orthorhombic MgGe2ZnO4 (space group Pmm2); r²SCAN+rVV10 (remark: doubtful: it includes the strain energy of another functional's geometry); ΔHf -1.47 eV/atom
orthorhombic SnSb3 (space group Pmm2); HSE06; ΔHf 0.03 eV/atom